1. AuAsF6 in C2/c: r²SCAN V_zz(Au) -9.81 ×10²¹ V/m², asymmetry parameter of the electric field gradient at Au 0.37, modulus of the gold nuclear quadrupole coupling e²Qq/h 130 MHz, highest Au NQR frequency 66.3 MHz
2. In2AsP in P-4m2, As_i: HSE E(1+/0) - E_VBM 0.81 eV, E_CBM - E(1+/0) 0.07 eV
3. AlTaIr2 in P4/mmm: r²SCAN modulus of the tantalum nuclear quadrupole coupling e²Qq/h 131 MHz, highest Ta NQR frequency 28.1 MHz
4. 51R-silicon carbide, holes: HSE06 with spin–orbit coupling Seebeck coefficient (1e+18 cm⁻³ doping, 300 K) 599 μV/K, Seebeck coefficient (1e+19 cm⁻³ doping, 300 K) 401 μV/K, Seebeck coefficient (1e+20 cm⁻³ doping, 300 K) 209 μV/K, Seebeck coefficient (1e+21 cm⁻³ doping, 300 K) 67 μV/K
5. In2SrBa3 in Pmc2_1: r²SCAN V_zz(Sr) 1.15 ×10²¹ V/m², asymmetry parameter of the electric field gradient at Sr 0.06, modulus of the strontium nuclear quadrupole coupling e²Qq/h 8.46 MHz, highest Sr NQR frequency 1.41 MHz
6. HTT lanthanum cuprate: r²SCAN Curie-Weiss temperature θ_CW -242 K
7. GeI2/BiTeBr van der Waals heterostructure: HSE06 with a spin-orbit shift calculated E_g(BiTeBr) 1.226 eV, calculated E_g(GeI2) 2.665 eV
8. AgAlTeSe in I212121: r2SCAN+rVV10 Te rms displacement from equilibrium along a, ⟨u_a²⟩^(1/2), at 298 K 0.119 Å, √⟨u_b²⟩ of Te at 298 K 0.127 Å, Te c-axis RMS displacement at 298 K 0.132 Å, Se rms displacement from equilibrium along a, ⟨u_a²⟩^(1/2), at 298 K 0.125 Å, √⟨u_b²⟩ of Se at 298 K 0.121 Å, Se c-axis RMS displacement at 298 K 0.137 Å
9. MnMgN2 in R-3m: r2SCAN with spin–orbit coupling magnetocrystalline anisotropy constant 0.069 MJ/m³, magneto-crystalline anisotropy energy E_MCA 0.016 meV per magnetic atom
10. aluminum arsenate in I-4, T = 300 K: r²SCAN four-phonon percentage of the total scattering rate of heat-carrying phonons 6, percent of lattice heat conduction due to interband phonon tunneling 1
11. boron sulfide in P2_1/c, holes: r2SCAN with spin–orbit coupling Seebeck coefficient (1e+18 cm⁻³ doping, 300 K) 567 μV/K, Seebeck coefficient (1e+19 cm⁻³ doping, 300 K) 369 μV/K, Seebeck coefficient (1e+20 cm⁻³ doping, 300 K) 174 μV/K, Seebeck coefficient (1e+21 cm⁻³ doping, 300 K) 47 μV/K
12. Ba2ZrSnO6 in Fm-3m, electrons: HSE06 with spin–orbit coupling Seebeck coefficient (1e+18 cm⁻³ doping, 900 K) -654 μV/K, Seebeck coefficient (1e+19 cm⁻³ doping, 900 K) -457 μV/K, Seebeck coefficient (1e+20 cm⁻³ doping, 900 K) -267 μV/K, Seebeck coefficient (1e+21 cm⁻³ doping, 900 K) -130 μV/K
13. Ti2Pd3Al in P2/m: r²SCAN electron occupation of the 3d subshell per titanium atom 2.8, titanium 3d band centre (filled states only, Fermi level at zero) -1.89 eV, electron occupation of the 4d subshell per palladium atom 9.3, palladium 4d band centre (filled states only, Fermi level at zero) -3.95 eV, electron occupation of the 3p subshell per aluminum atom 2.4, aluminum 3p band centre (filled states only, Fermi level at zero) -3.71 eV
14. Ir2RhNi2 in P-3m1: r2SCAN with spin–orbit coupling m_L(Rh) with spins along the c direction 0.013 Bohr magnetons, orbital moment μ_L of Ni for spins parallel to the a axis 0.033 Bohr magnetons, orbital moment μ_L of Rh for spins parallel to the a axis 0.002 Bohr magnetons
15. Ni7Cr in P4/mmm: r²SCAN wavelength of the reflectance dip 740 nm, dip reflectivity R_dip 67 %
16. Ca5Si2N6 in C2/m, N_i: r2SCAN with HSE06 band edges (remark: further charges may be stable) E(3+/1+) - E_VBM 0.04 eV